## amorphous Ta$_{2}$O$_{5}$ with 4.7 OH groups/nm², N atom (in C6H17HfN2O; bonded to 2 C and Hf; one of 2 alike) of the adsorbed product of the step O-Hf(NEtMe)3* + H2O → O-Hf(NEtMe)2(OH)* + HNEtMe (earlier: Hf(NEtMe)4 binds at O-H and loses NEtMe as HNEtMe), coverage 0.79 per nm²
r²SCAN ΔSCF on r²SCAN+rVV10 geometries results
remark: its lab check passed, but had no case like this; one small patch, and a learned potential made the glass; the surface is metastable, as it has a lower form; the product may have lower forms
N 1s BE (vs. E$_{vac}$ of the adsorbate-free surface, one-point calibration to experiment): 402.07 eV

## reaction Ru(cymene)(tmm)* → Ru(cyclo[C(C(CH3)2)CHCHC(CH3)CHCH])(tmm)* + H* on Ru(0001) precovered with 3.8 NH per nm², 1.59 nm² cell, cymene: p-cymene, tmm: trimethylenemethane
optB88-vdW//rev-vdW-DF2 results
remark: the same calculation in rev-vdW-DF2 missed its lab check on clean surfaces' barriers; any barrier to entering the layer is left out
transition-state level on the energy profile, with the gas-phase reactant as zero: -0.49 eV

## aqueous conversion of [Ge(H3SiO4)2(OH)3]⁻ (trigonal bipyramidal, singlet, ligand bound by 2 O, protonated at O ×6) to [Ge(H2SiO4)(H3SiO4)(OH)2]⁻ (tetrahedral, singlet, ligand bound by 2 O, protonated at O ×5), balanced by liquid water; ligand, in any protonation state: silicate
ωB97M-V/SMD//B3LYP-D4 with no outer waters results
remark: not checked against measurements
Gibbs energy change under standard-state conditions at 25 °C: 5.0 kJ mol⁻¹

## Mn-substituted InGaZnO$_{4}$ (R3m, 11.1% of the Zn sublattice, 1.4×10²¹ cm⁻³), crystal with Ga and Zn in separate layers, periodic array of neutral dopants, at the undoped r2SCAN lattice, no spin-orbit coupling
r2SCAN results
remark: not checked against measurements
supercell magnetic moment per dopant atom: 4.98 μ_B
local magnetic moment of Mn: 4.44 μ_B
moment carried by the atoms neighbouring manganese: 0.17 μ_B

## Si2N2O [Cmc21], Cr on Si's site, charge +1, spin 1/2, about C1 symmetry, nucleus: Cr with 1 O at 1.70 Å and 3 N at 1.75 to 1.77 Å, part of the defect and with the most spin
r²SCAN on HSE06 geometries results
remark: not checked against measurements
C$_{Q}$(⁵³Cr): -19.0 MHz

## thermal ALD of Co on Co(0001) from Co2(CO)8, then O3, doses: 10 Pa for 2 s then 100 Pa for 10 s, with 5 s purges
a mean-field microkinetic model on optB88-vdW//rev-vdW-DF2 (worse than guessing on published processes) results
remark: this model missed its lab check; the growth of metal is probably false, as such processes give oxides; the model has no sink for the precursor's carbon, so any that stays limits growth; no sign that the precursor is stable
upper temperature limit of the ALD window (scanned from 50 to 400 °C): 50 °C

## ordered Ga$_{0.875}$Al$_{0.125}$As [F-43m], iridium-on-gallium substitution, an ordered alloy, on the 4a site with 4 As neighbours at a mean 2.46 Å
HSE06 results
nearest-neighbour Ir–As distance, charge state +2: 2.36 Å
off-centre displacement of the Ir atom at charge +2: 0.06 Å
nearest-neighbour Ir–As distance, charge state +1: 2.37 Å
off-centre displacement of the Ir atom at charge +1: 0.02 Å
nearest-neighbour Ir–As distance, charge state 0: 2.37 Å
off-centre displacement of the Ir atom at charge 0: 0.17 Å

## amorphous oxide of Ga and Zn in the atomic ratio 5:1, 12 O atoms (those within 4 Å of the defect) at interstitial H (charge -1; as H on metal; nearest metals Ga at 1.6 Å, Ga at 1.6 Å, Ga at 2.9 Å, Ga at 3.0 Å and Ga at 3.3 Å)
r2SCAN results
remark: not checked against measurements; a learned potential made the glass; usually not the lowest form at this charge; without the cell's charged background, about 0.2 eV higher per unit of positive charge
mean O 1s ΔBE (initial state, same atoms, defective minus defect-free): -0.14 eV

## O dangling bond (backed by one Si) with added H near the interface of amorphous SiO2 on monolayer MoS2, 0.5 Å into the amorphous SiO2 from interface 1
r²SCAN+rVV10 results
remark: one site in one model; this method missed its lab check
r(O-H) at charge 0: 0.963 Å
ν̃_harm(O-H), charge state 0: 3767 cm⁻¹
anharmonic O-H stretch vibration wavenumber, q = 0: 3573 cm⁻¹
harmonic O–D stretching frequency, charge state 0: 2743 cm⁻¹
anharmonic O–D stretching-mode wavenumber (q = 0): 2639 cm⁻¹

## Si$_{3}$N$_{4}$ (amorphous, rearranged, with NH$_{2}$ and NH), one impact of a neutral 25 eV Ne atom, incident along the normal, on a line that passes 1.12 Å from N 4.2 Å below the top and 0.41 Å from Si 5.2 Å below the top, slab at 0 K, depths below the host's highest atom, negative above it
r²SCAN molecular dynamics results
remark: one trajectory, not a mean; a learned potential made the glass
kinetic energy carried by the projectile 26.4 fs into the trajectory: 19.95 eV
kinetic energy carried by the projectile 31.5 fs into the trajectory: 13.11 eV
kinetic energy carried by the projectile 36.5 fs into the trajectory: 8.48 eV
kinetic energy carried by the projectile 46.9 fs into the trajectory: 5.19 eV
kinetic energy carried by the projectile 73.9 fs into the trajectory: 4.23 eV
kinetic energy carried by the projectile 115.9 fs into the trajectory: 3.73 eV

## interstitial oxygen in amorphous indium gallium zinc oxide (In:Ga:Zn = 1:1:4), mean over sites
HSE06 (relaxed in HSE06) + transition-state theory with r²SCAN prefactors results
remark: a learned potential made the glass; not checked against measurements; it may sooner change its charge at most sites; a lower hop is often missed
log10(rate/s⁻¹) of O-O bond migration to a new O pair, lowest barrier, q = 0, T = 100 °C: -5.4
log10(rate/s⁻¹) of O-O bond migration to a new O pair, lowest barrier, q = 0, T = 250 °C: -0.1
log10(rate/s⁻¹) of O-O bond migration to a new O pair, lowest barrier, q = 0, T = 400 °C: 2.9

## amorphous In-Ga-Zn-O (In:Ga:Zn = 1:3:6), Zn atom (neighbours O at 1.93, 1.93, 2.07 and 2.09 Å; nearest metal Zn at 2.71 Å; 3.06 Å from the defect) at interstitial H (charge +1; as a hydroxyl; nearest metals Zn at 2.5 Å, Ga at 2.7 Å, In at 2.8 Å, Zn at 3.0 Å and Zn at 3.1 Å)
LAK on r²SCAN geometries results
remark: such values missed their lab check; a learned potential made the glass
⁶⁷Zn quadrupolar coupling constant C_Q: 36.3 MHz
η$_{Q}$: 0.79

## Ta_Al at the Σ3 (112)[1-10] STGB in CsCl-type IrAl, one solute atom per 0.88 nm²
RPBE results
remark: not checked against measurements
E$_{seg}$ at the most stable segregation site, relative to a substitutional site in bulk IrAl (negative if bound): -0.86 eV

## rhombohedral perovskite lanthanum aluminate, defect pair of a calcium-on-lanthanum substitution and interstitial hydrogen, in its lowest form at each charge
HSE06 results
remark: rough, as the host's stress is far from linear; the supercell may bias an open shell's anisotropy; it may have changed its form; not checked against measurements
thermodynamic transition level (+1/0) relative to the valence band maximum, uniaxial stress along [100] giving -1% strain, energetically preferred orientation: 0.073 eV
thermodynamic transition level (+1/0) relative to the valence band maximum, uniaxial stress along [100] giving +1% strain, energetically preferred orientation: 0.156 eV

## Co substituting for Ni at the Σ9 (221)[1-10] symmetric tilt grain boundary in CsCl-type NiAl, substituting for Ni 2.8 Å from the boundary plane, one solute atom per 0.74 nm²
r2SCAN results
remark: not checked against measurements
segregation energy relative to a substitutional site in bulk NiAl (negative = favorable segregation): 0.18 eV

## adsorbate-free (111) surface of CoSi$_{2}$ with Si/Co/Si as its top three atomic layers, intact adsorbed TiBr4, coverage 0.91 per nm²
r²SCAN on r²SCAN+rVV10 geometries results
remark: partly dissociated, with a bond stretched by over 18%; at best metastable, as a reacted form is lower
work function after adsorption: 5.10 eV

## carbon substituting for oxygen together with added hydrogen near the amorphous HfO$_{2}$/amorphous InGaZnO$_{4}$ interface, 0.9 Å into the amorphous InGaZnO4 from interface 1
r2SCAN results
remark: one site in one model; one charge is only metastable; includes a wider rearrangement of the stack; an unsure charge correction; the same calculation in HSE06 missed its lab check
(+3/+2) charge transition level above the a-InGaZnO$_{4}$ VBM: 4.18 eV
(+3/-1) charge transition level above the a-InGaZnO$_{4}$ VBM: 2.69 eV

## β-Ga2O3 [C2/m], Ca on Ga's site next to interstitial Li, charge 0, on the Ga site with 6 O at 1.94 to 2.07 Å, atom: Ca with 6 O at 2.16 to 2.33 Å, part of the defect
r²SCAN ΔSCF results
remark: such values missed their lab check, which had only other elements
Ca 2p binding energy minus that of calcium substituting for gallium in charge state -1: 0.47 eV
initial-state component of the Ca 2p XPS chemical shift, referenced to calcium substituting for gallium in the -1 charge state: 0.44 eV
final-state contribution to the Ca 2p core-level shift relative to Ca on the Ga site in charge state -1: 0.03 eV

## acetylacetone (enol) adsorbed on Cu(100), with half a layer of Cl in fourfold hollows (c(2×2)), coverage 0.99 per nm², intact
vdW-DF2 results
remark: not checked against measurements
E$_{ads}$ (negative for stable adsorption): -0.44 eV

## H$_{2}$* → 2 H* on silicon-terminated TaSi$_{2}$(10-12) precovered with 9.2 chlorine atoms per square nanometre, 1.53 nm² cell
RPBE//rev-vdW-DF2 results
remark: the layer has a lower arrangement that the search missed; the surface itself rearranges; counts from the reactant's rearranged layer; the top may be too high, as its layer is in a higher form than the reactant's; may include a further rebuilding of the surface; the layer is metastable; getting through the layer probably has a higher barrier; the clean surface's value is doubtful; it binds differently on the clean surface
difference in gas-referenced transition-state energy between the covered and clean surfaces (covered − clean): -0.02 eV

## amorphous oxide of In and Ga in the atomic ratio 1:2, O atom (neighbours Ga at 1.81 Å (which has 4 O), Ga at 1.85 Å (4 O), In at 2.15 Å (6 O); 3.62 Å from the defect) at an O vacancy with one H 2.7 Å away (charge -1; as H on metal; the missing O was bonded to 1 In and 2 Ga; the metals nearest to the vacant site are Ga at 0.8 Å, In at 2.3 Å, Ga at 2.8 Å, Ga at 3.2 Å and Ga at 3.5 Å)
r2SCAN results
remark: such values missed their lab check; a learned potential made the glass; metals trap two of the electrons, and in HSE06 such forms are almost never as stable as charge +1
NQCC C_Q for ¹⁷O: 5.18 MHz
η$_{Q}$: 0.11

## gaseous AlMe2Cl, name: chlorodimethylaluminium (DMAC)
binary-encounter-Bethe (BEB) theory on G0W0 levels//ωB97X-D3(BJ) results
remark: not checked against measurements
electron kinetic energy at the ionisation cross-section peak (E$_{peak}$): 66 eV

## zincblende Si$_{0.5}$Ge$_{0.5}$, iridium-on-silicon substitution, an ordered alloy, charge 0, spin 1/2, about C3v symmetry, nucleus: Ge with 1 Ir at 2.39 Å and 3 Si at 2.39 Å, 2.39 Å from the atom with the most spin
PBEsol on HSE06 geometries results
remark: rough, as it's sensitive to the k-mesh; the isotropic part lacks core polarization
a$_{iso}$(⁷³Ge): -6.00 MHz
uniaxial part (A∥ − A$_{iso}$)/2 of the Ge-73 hyperfine tensor: -5.55 MHz

## interface-adjacent O vacancy for o-Hf$_{0.5}$Zr$_{0.5}$O$_{2}$(100) on a-Al$_{2}$O$_{3}$, 2.3 Å into the amorphous Al2O3 from interface 1, at a site bonded to 3 Al, Fermi level at the VBM of orthorhombic Hf0.5Zr0.5O2, against O2 molecules
r2SCAN results
remark: one site in one model; a lower structure may be missing; not checked against measurements
defect formation energy in charge state +2: 0.23 eV